DFT results

fcc Rh symmetric tilt Σ5 (310)/[001] GB with Cr solute, solute coverage of one atom per 0.91 nm² by GGA-PBEsol (remark: the same calculation in r2SCAN missed its lab check) -> min E<sub>seg</sub> vs. substitutional solute in bulk Rh (E<sub>seg</sub> < 0: segregation favored) -0.14 eV